formula, case, functional, remark, result
θ-aluminum oxide, "vacancy-assisted diffusion of substitutional Mg on Al sites, path: the lowest for long-range travel along one line, charge -4", r2SCAN, the pair may not be bound; not checked against measurements, activation energy for migration 2.63 eV
clean Cu(100), "ordered monolayer of the phosphonic acid C6H7O3P (R-PO(OH)2 → RPO3* + H2, R = phenyl), 4.51 × 10¹⁴ molecules/cm², 2 per cell", rev-vdW-DF2, this kind of calculation missed its lab check; such tilts were far too large, mean tilt angle θ of the tails relative to the surface normal 12 °
B in place of one Pt atom in the top plane of the Pt(111) surface, B relaxes off the site, r²SCAN+rVV10 on rescaled rev-vdW-DF2 geometries, the same calculation in rev-vdW-DF2 missed its lab check on pure metals, formation energy of substitutional B at the Pt site relative to BH3(g) − 3/2 H2(g) and Pt(s) -1.04 eV; ΔE_seg (this site minus the equivalent site at 4.6 Å depth) 0.02 eV
gas-phase dissociation SnH2Et → SnHEt + H, -, ωB97M-V//ωB97X-D3(BJ), not checked against measurements, D_0 2.03 eV